Computed values

* Sr5Ti4TaN10 in P4/n: r2SCAN calculated density 5.35 g/cm^3, energy relative to the most stable decomposition products 16 meV atom⁻¹, atomisation energy per atom 5.73 eV atom⁻¹, density of states at the Fermi level 0.11 per eV per atom
* Na7O2(PO4) in Pna21, (100) surface: PBEsol ionization potential (IP) 2.99 eV
* Sr3Li4Si2N6 in Cm: HSE06 calculated direct band gap 3.64 eV, calculated band gap including spin-orbit coupling 3.64 eV
* YSbSi2As8Te6 in P-1: r2SCAN formation enthalpy -0.29 eV atom⁻¹
* W7HfY7SiO32 in P1: r2SCAN+U (remark: the magnetic order is undecided) net spin moment 0.15 μB per atom
* Ni3Fe in Pmmn: r2SCAN formation enthalpy -0.09 eV atom⁻¹
* CdGeO3 ilmenite in R-3: the study of doping limits (r2SCAN, against HSE06's band edges) p-type Fermi-level pinning energy above the valence-band maximum 1.36 eV, n-type doping limit below the CBM -0.70 eV
* Co4Ta3Si4 in Immm: r2SCAN calculated density 10.53 g/cm^3, energy relative to the most stable decomposition products 92 meV atom⁻¹, atomisation energy per atom 6.13 eV atom⁻¹, density of states at the Fermi level 0.43 per eV per atom